First-principles data

rhombohedral Rb$_4$ZnF$_6$ [R$\bar{3}$c] / DFT (r2SCAN) / ΔH$_f$ -2.8 eV atom⁻¹